Computed values

α-cristobalite SiO2(101) with 4.9 Q³ silanols/nm², C atom (in a molecule with no bond to the surface; bonded to 3 H and Si; one of 3 alike) of intact adsorbed trimethyl(pyrrolidino)silane, coverage 0.61 per nm² / r²SCAN ΔSCF on r²SCAN+rVV10 geometries (remark: its lab check passed, but had no case like this) / core-level C 1s binding energy (from the vacuum level of the adsorbate-free surface, calibrated to one measured line): 289.62 eV
clean ruthenium (0001) surface, reaction [C4H9S]* + RuCp2 → C5H5* + [C4H9S]Ru(C5H5) (RuCp2 = bis(cyclopentadienyl)ruthenium) at a full inhibitor layer of butanethiol (bound by BuSH → C4H9S* + ½ H2; 5.7 per nm²), less one molecule per cell,, 1.57 nm² cell, gas at 10 Pa / transition-state theory on r²SCAN+rVV10 (remark: not checked against measurements; from a constrained structure, not a true saddle; includes a rearrangement of the surface; the final products' energy is unknown; the top may be a constrained point on the way into the layer; with estimated vibrations) / log10 of the net rate per site in s⁻¹, ignoring competing reactions (150 °C): -26.5 / log10 of the net rate per site in s⁻¹, ignoring competing reactions (250 °C): -21.5 / log10 of the net rate per site in s⁻¹, ignoring competing reactions (350 °C): -18.1
gallium zinc oxide (amorphous, 5 Ga per 1 Zn), H atom (neighbours Ga at 1.65 Å (which has 3 O), Ga at 1.97 Å (4 O); nearest O at 2.53 and 2.53 Å) at an O vacancy holding one H (charge 0; as H on metal; the missing O was bonded to 2 Ga and 1 Zn; nearest metals Ga at 1.8 Å, Zn at 2.0 Å, Ga at 2.2 Å, Ga at 2.6 Å and Ga at 2.8 Å) / r2SCAN (remark: a learned potential made the glass; this form is never the stable one in HSE06) / net s spin on the atom (in its PAW sphere): 0.031 electrons
bare Si(100), with buckled dimers (p(2×2)), Ga atom (bonded to 3 Cl, and to Si of the surface) of intact adsorbed GaCl3, coverage 0.85 per nm² / r²SCAN on r²SCAN+rVV10 geometries (remark: partly dissociated, with a bond stretched by over 18%; at best metastable, as a reacted form is lower; less sure, as electrons probably drifted into a level that the hole pulls down) / Bader charge of Ga (with the core hole, counting its charge): 1.00 e / adsorbate's gain of Bader electrons with the core hole (which overstates the charge transfer): 0.70